Computed values

According to Tersoff (force field), wurtzite SiGe in P6₃mc has a total-energy difference E − E_Cm of 0.76 meV atom⁻¹.
According to SevenNet-l3i5 (machine-learned potential), CdSnO3 in Pnma has a total-energy difference E − E_Cm of -93.49 meV atom⁻¹.
According to DFT (LDA), MgZnO₂ in P3m1 has a total-energy difference E − E_Cm of 0.77 meV atom⁻¹.
According to DFT-PBE, InAlN₂ in I-42d has a total-energy difference E − E_Cm of -44.23 meV atom⁻¹.
According to SevenNet-0 (machine-learned potential), SiSn in P6₃/mmc (remark: doubtful: it relaxed to a cell whose proportions differ from the given one's by over 8%) has a total-energy difference E − E_Cm of 227.6 meV atom⁻¹.
According to DFT (LDA), CuZr in R-3m (remark: doubtful: it includes the strain energy of another functional's geometry) has a total-energy difference E − E_Cm of 339.6 meV atom⁻¹.